Computed values

## Sc₃AlN (#221)
r2SCAN results
electron–phonon coupling constant times mean square phonon energy (r2SCAN, including any spin–orbit correction): 221 meV²
logarithmically averaged phonon energy ħω_log: 30.1 meV

## Sc₂InSe₄ (#63)
r2SCAN results
electron–phonon coupling constant times mean square phonon energy (r2SCAN, including any spin–orbit correction): 63 meV²
Allen-Dynes logarithmic average frequency ωln (r2SCAN, any SOC correction included): 8.6 meV
μ₀H_c(0 K): 0 mT

## GeSiTe₃ (#162)
Eliashberg theory (on r²SCAN's linear response, with PBEsol's spin-orbit correction) results
electron–phonon coupling constant times mean square phonon energy (r2SCAN, including any spin–orbit correction): 133 meV²
Allen-Dynes logarithmic average frequency ωln (r2SCAN, any SOC correction included): 9.3 meV

## TaW (Fd-3m)
Eliashberg theory (on r²SCAN's linear response, with PBEsol's spin-orbit correction) results
electron–phonon coupling constant times mean square phonon energy (r2SCAN, including any spin–orbit correction): 121 meV²
logarithmically averaged phonon energy ħω_log: 14.9 meV

## Zn₃GaO₄ (#121)
r2SCAN results
electron–phonon coupling constant times mean square phonon energy (r2SCAN, including any spin–orbit correction): 541 meV²
Allen-Dynes logarithmic average frequency ωln (r2SCAN, any SOC correction included): 32.4 meV

## Sc₅CN₄ (#87)
r2SCAN results
electron–phonon coupling constant times mean square phonon energy (r2SCAN, including any spin–orbit correction): 523 meV²
logarithmically averaged phonon energy ħω_log: 43.9 meV

## MgNbB₄ (#47)
r2SCAN results
electron–phonon coupling constant times mean square phonon energy (r2SCAN, including any spin–orbit correction): 849 meV²
logarithmically averaged phonon energy ħω_log: 40.0 meV

## ScGe (#63)
r2SCAN results
electron–phonon coupling constant times mean square phonon energy (r2SCAN, including any spin–orbit correction): 142 meV²
Allen-Dynes logarithmic average frequency ωln (r2SCAN, any SOC correction included): 19.9 meV

## Y5In2O2 (Imma)
r2SCAN results
electron–phonon coupling constant times mean square phonon energy (r2SCAN, including any spin–orbit correction): 131 meV²
Allen-Dynes logarithmic average frequency ωln (r2SCAN, any SOC correction included): 12.2 meV

## Ba4LaO5 (I4)
r2SCAN results
electron–phonon coupling constant times mean square phonon energy (r2SCAN, including any spin–orbit correction): 199 meV²
Allen-Dynes logarithmic average frequency ωln (r2SCAN, any SOC correction included): 19.4 meV

## L12 TiIr3 (Pm-3m)
Eliashberg theory (on r²SCAN's linear response, with PBEsol's spin-orbit correction) results
electron–phonon coupling constant times mean square phonon energy (r2SCAN, including any spin–orbit correction): 161 meV²
Allen-Dynes logarithmic average frequency ωln (r2SCAN, any SOC correction included): 17.6 meV